aqueous [Ga(C7H4O3)(H2O)4]⁺, octahedral, singlet, ligand bound by 1 carboxyl O and 1 phenolic O; ligand, in any protonation state: salicylate by B3LYP-D4/C-PCM with no outer waters -> r(Ga–O_phenolic) 1.877 Å, Ga–O(carboxyl) distance 1.902 Å, length of the shortest Ga–OH₂ bond 2.038 Å, maximum Ga–O(water) bond length 2.064 Å